DFT results

the reaction CH3CH2OH* → CH2CH2OH* + H* on Ru(0001) precovered with 9.8 CO per nm², 1.02 nm² cell
functional: harmonic transition-state theory on optB88-vdW//rev-vdW-DF2
remark: the same calculation in rev-vdW-DF2 missed its lab check on clean surfaces' barriers
base-10 logarithm of the forward reaction rate constant in s⁻¹ at 200 °C: 0.6
base-10 logarithm of the forward reaction rate constant in s⁻¹ at 300 °C: 2.7
base-10 logarithm of the forward reaction rate constant in s⁻¹ at 400 °C: 4.1
lg(k_rev/s⁻¹) at 300 °C, site-normalised, unit coverages: 3.9